First-principles data

When a complex of a C interstitial and substitutional B in diamond cubic elemental silicon (charge 0, spin 1/2, about C2v symmetry, nucleus: Si with 4 Si at 2.35 to 2.36 Å, 5.41 Å from the atom with the most spin, mean of 4 alike) is calculated with HSE (remark: the isotropic part lacks core polarization), the isotropic ²⁹Si hyperfine parameter A_iso is -10.8 MHz and the ²⁹Si anisotropic hyperfine parameter b (with A∥ = a + 2b) is -1.01 MHz.